compound; symmetry; system; method; remark; result; measured
TaWMoAs₃; #146; -; PBEsol; -; "resistivity times mean free path, ρλ (in the basal plane) 14.12 10⁻¹⁶ Ω m²; resistivity times mean free path, ρλ (along c) 8.939 10⁻¹⁶ Ω m²; Poisson's ratio (Hill average) 0.264; longitudinal speed of sound in a polycrystal 5.486 km/s; transverse speed of sound in a polycrystal 3.109 km/s; elastic Debye temperature 406.5 K"; -
TaMo₂WN₄; #38; -; HSE06; -; calculated band gap 0.00 eV; -
ZrFePt₂; #12; -; PET-OMat-S (machine-learned potential); -; highest zone-centre vibration of the computed cell 216.5 cm⁻¹; -
ordered Rb₀.₅Na₀.₅MgBi; #99; -; TPSS; -; energy of formation -0.44 eV/atom; -
rhodium tribromide (RhBr₃); #12; at p = 1 GPa; rVV10; -; lowest optical phonon at the zone centre (negative if imaginary) 71.80 cm⁻¹; -
Sr₂PtH₄; #139; (001) in-plane biaxial strain of +2%; SevenNet-l3i5 (machine-learned potential); -; lowest optical phonon at the zone centre (negative if imaginary) 57.82 cm⁻¹; -
Mg₂Ga₂O₅; #160; -; PBEsol; -; mean electron mass 0.26 m_e; -
Cs₂PbMnBr₆; #164; -; PBEsol; without LO-TO splitting; top optical phonon 179 cm-1; -
calcium selenide (CaSe); #194; -; PBEsol; -; calculated band gap 2.31 eV; CaSe (NaCl type, Fm-3m): band gap = 3.85 eV (single crystal, 2 K, indirect, X conduction band to Gamma valence band)
RhCuAl₂; #186; -; MACE-MPA-0 (machine-learned potential); without LO-TO splitting; top optical phonon 359 cm-1; -
PtRhCuAl₃; #25; -; PBEsol; -; "density of states within about 0.2 eV of the Fermi level 0.450 states/eV per atom; shear modulus (Hill average) 22.98 GPa; Young's modulus (Hill average) 65.34 GPa; Drude plasma energy (mean over directions) 5.077 eV; resistivity times mean free path, ρλ (mean over directions) 11.74 10⁻¹⁶ Ω m²; Poisson's ratio (Hill average) 0.421"; -
Ta₂IrCo₅; #38; -; PBEsol; -; energy of formation -0.33 eV/atom; -
ScAgO2; P63/mmc; at 8 GPa; GW (G0W0@r²SCAN); -; calculated smallest direct gap 4.070 eV; -
Ga₃BP₃Sb; #156; -; TPSS; -; density of states within about 0.2 eV of the Fermi level 0.137 states/eV per atom; -
MgYTeSe; Cm; -; LDA; -; calculated band gap 0.00 eV; -
CuGePS; R3m; -; HSE06; -; calculated band gap 0.65 eV; -